AlInSc2C [P4/mmm, tetragonal], point defect Zn_In, 12.5% Zn; r2SCAN+rVV10; density of states within about 0.4 eV of the Fermi level: 0.257 states/eV per atom
AuV4SiC2 [P-6m2, hexagonal], neutral antisite vanadium on the Au sublattice, 32-atom cell; GGA-PBEsol; density of states within about 0.4 eV of the Fermi level: 0.699 states/eV per atom